At the PBEsol level, monoclinic Ga2CuTe4 (space group C2) shows an atomic volume of 28 Å³ per atom.
At the PET-OMAD-S+D3(BJ) (machine-learned potential) level, monoclinic C4O2Se4 (space group P2_1/c) (at p = 3 GPa) shows an atomic volume of 15 Å³ per atom.
According to PET-OMat-S (machine-learned potential), Cd2ZnS3 (space group Cc) has an atomic volume of 24 Å³ per atom.
At the MS-B86bl level, cubic WSrF6 (space group Fm-3m) shows an atomic volume of 22 Å³ per atom.
According to PBEsol, tetragonal TlPd2Pt (space group P4/mmm) has an atomic volume of 16 Å³ per atom.
According to r2SCAN, tetragonal Bi3Hg4K (space group P4/mmm) has an atomic volume of 33 Å³ per atom.
According to SevenNet-l3i5 (machine-learned potential), monoclinic Pd2Pt2La4As3P (space group Cm) (atomic ordering with Imm2 symmetry) has an atomic volume of 22 Å³ per atom.
According to r2SCAN+D3(BJ), rhombohedral Si6H12N3OP (space group R3m) has an atomic volume of 12 Å³ per atom.